We ran r2SCAN+rVV10 on 1T-ZrSe$_{2}$ and found that its mean on-site interatomic force constant (IFC) for Zr is 148 N/m and its mean on-site interatomic force constant (IFC) for Se is 114 N/m.
We ran GGA-PBEsol on Mn$_{3}$FeCo$_{4}$ (P4/mmm) and found that its room-temperature resistivity is 11 μΩ·cm.
We ran r2SCAN+rVV10 on Hg3AsSe4I (P63mc) and found that its vibrational free energy at 50 K is 18 meV/atom, its vibrational free energy at 100 K is 9 meV/atom, its vibrational free energy at 200 K is -24 meV/atom, its vibrational free energy at 298 K is -68 meV/atom, its vibrational free energy at 600 K is -246 meV/atom and its vibrational free energy at 1000 K is -543 meV/atom.
When Hf2AlN MAX phase (P63/mmc) is calculated with r²SCAN, the Hf RMS displacement per axis at 0 K is 0.027 Å, the Al RMS displacement per axis at 0 K is 0.055 Å and the N RMS displacement per axis at 0 K is 0.050 Å.
When negative charge carriers (e⁻) in GeSi$_{2}$S$_{6}$ (C2/c) is calculated with HSE06 + spin-orbit coupling, the Seebeck coefficient S at T = 600 K and doping concentration 1e+18 cm⁻³ is -591 uV/K, the Seebeck coefficient S at T = 600 K and doping concentration 1e+19 cm⁻³ is -396 uV/K, the Seebeck coefficient S at T = 600 K and doping concentration 1e+20 cm⁻³ is -223 uV/K and the Seebeck coefficient S at T = 600 K and doping concentration 1e+21 cm⁻³ is -95 uV/K.
We ran r2SCAN + spin-orbit coupling on negative charge carriers (e⁻) in Ba$_{2}$Ca$_{2}$BiPO (I4mm) (remark: The undoped crystal's own electrons and holes change the coefficient by 10 μV/K or more up to 10¹⁸ per cm³ at 300 K, up to 10¹⁹ at 600 K and up to 10¹⁹ at 900 K, and the second set's often at heavier doping and lower temperature too. Those values hang on the gap, and on giving electrons and holes the same relaxation time. r2SCAN usually makes a gap too narrow. HSE06 gives these bands a gap of 0.37 eV) and found that its Seebeck coefficient S at T = 900 K and doping concentration 1e+18 cm⁻³ is -18 uV/K, its Seebeck coefficient S at T = 900 K and doping concentration 1e+19 cm⁻³ is -106 uV/K and its Seebeck coefficient S at T = 900 K and doping concentration 1e+20 cm⁻³ is -133 uV/K.
When p-type transport in Cu$_{2}$MoSe$_{4}$ (I$\bar{4}$2m) is calculated with r2SCAN + spin-orbit coupling (remark: The undoped crystal's own electrons and holes change the coefficient by 10 μV/K or more up to 10¹⁸ per cm³ at 900 K, and the second set's often at heavier doping and lower temperature too. Those values hang on the gap, and on giving electrons and holes the same relaxation time. r2SCAN usually makes a gap too narrow. HSE06 gives these bands a gap of 1.51 eV), the Seebeck coefficient S at room temperature and doping concentration 1e+18 cm⁻³ is 555 uV/K, the Seebeck coefficient S at room temperature and doping concentration 1e+19 cm⁻³ is 360 uV/K, the Seebeck coefficient S at room temperature and doping concentration 1e+20 cm⁻³ is 191 uV/K and the Seebeck coefficient S at room temperature and doping concentration 1e+21 cm⁻³ is 69 uV/K.
When p-type transport in Bi$_{2}$O$_{2}$(TeO$_{3}$) (Aem2) is calculated with HSE06 + spin-orbit coupling, the Seebeck coefficient S at T = 600 K and doping concentration 1e+18 cm⁻³ is 639 uV/K, the Seebeck coefficient S at T = 600 K and doping concentration 1e+19 cm⁻³ is 441 uV/K, the Seebeck coefficient S at T = 600 K and doping concentration 1e+20 cm⁻³ is 246 uV/K and the Seebeck coefficient S at T = 600 K and doping concentration 1e+21 cm⁻³ is 67 uV/K.
We ran r²SCAN on Rb$_{3}$Ta(O$_{2}$)$_{4}$ (I$\bar{4}$2m) and found that its ordinary refractive index is 1.613 and its n$_{c}$ is 1.625.
We ran r²SCAN on Mn$_{7}$Pd$_{9}$ (I4/mmm) and found that its ∂P$_{a}$/∂T at constant strain at room temperature is 5.5 MPa/K, its thermal pressure coefficient along the b axis at room temperature is 5.5 MPa/K and its compressive thermal stress along c per unit temperature rise in a fixed cell at room temperature is 5.2 MPa/K.
When CuAuAl$_{2}$Te$_{4}$ (I$\bar{4}$) is calculated with r2SCAN and r2SCAN+rVV10, the max. EO coefficient r$_{ij}$ is 4.05 pm/V, the maximum electro-optic figure of merit n³r is 116 pm/V and the maximum electro-optic figure of merit n³r/ε (ε along the field) is 10.2 pm/V.
When trigonal BaSi2 (P-3m1) is calculated with r²SCAN, the room-temperature resistivity is 32 μΩ·cm.